compound, space group, case, functional, remark, result
(0 1 0)-oriented CaHfSi2 surface, Amm2, slab thickness = 6.0 Å, GGA-PBEsol, -, calculated band gap 0.00 eV
C15 ZrMo2, Fd-3m, "Y substituting for Zr, 1 in 8", WC, doubtful: it includes the strain energy of another functional's geometry, ΔE_sub 0.78 eV
InS, P6_3/mmc, "two-dimensional structure, 1-layer", revPBE+D3(BJ), -, valence band maximum below the vacuum level 6.33 eV
(1 0 0)-oriented PaSb2 surface, P4/nmm, slab thickness = 4.3 Å, r2SCAN meta-GGA, -, specific surface energy 0.89 J/m^2
Ni2PtSi6, P-3m1, -, SevenNet-l3i5 (machine-learned potential), -, E_form -0.39 eV per atom
ordered In0.5Ga0.5P, R3m, "Hg_In (site 1 of 2), sublattice concentration 1/8", GGA-PBEsol, -, ΔE_sub 1.16 eV
Sc2Ge2S5, -, sheet, WC, -, CBM depth below vacuum 5.18 eV
Hf2Si3C5, Cm, "Ta substituting for Hf (site 1 of 2), 1 in 6", LAK, -, calculated maximum gap around the Fermi energy 0.245 eV; calculated HOMO-LUMO gap 0.000 eV
Ta2WCo9, R-3m, "(0001) surface, 6.1 Å film", GGA-PBEsol, -, mean nearest-neighbour distance 2.466 Å; extent of the slab's atomic coordinates along the surface normal 4.078 Å; closest atom–atom distance 2.455 Å
STeW, R3m, "As_S, sublattice concentration 1/12", r2SCAN+rVV10, -, calculated maximum gap around the Fermi energy 0.474 eV; calculated HOMO-LUMO gap 0.000 eV
(11-20)-oriented ordered Sc0.5Al0.5N surface, P3m1, slab thickness = 10.0 Å, PET-OMat-S (machine-learned potential), -, specific surface energy 1.34 J/m^2
MoN, P63/mmc, "S substituting for N, 1 in 16", GGA-PBE, -, ΔE_sub 1.89 eV
C3Nb2Ta, R32, -, GGA-PBEsol, -, mean density of states in a window of roughly ±0.4 eV centred on EF 0.740 states/eV per atom; polycrystalline shear modulus in the Voigt-Reuss-Hill approximation 121.3 GPa; polycrystalline Young's modulus (Hill) 320.1 GPa; frequency of the highest optical mode at Γ in the computed cell 524.4 cm-1; enthalpy of mixing ΔH_mix from the P-6m2 end members NbC and TaC -0.519 meV/atom
(1 1 0)-oriented Mo4W3 surface, C2/m, slab thickness = 4.3 Å, r2SCAN meta-GGA, -, mean density of states in a window of roughly ±0.2 eV centred on EF 0.981 states/eV per atom
(1 1 0)-oriented CdO surface, F-43m, slab thickness = 10.9 Å, GGA-PBEsol, -, CBM depth below vacuum 5.29 eV
GeHfO8TiZr, I-4, -, SCAN, -, hole effective mass mh* harmonically averaged over directions 2.108 m0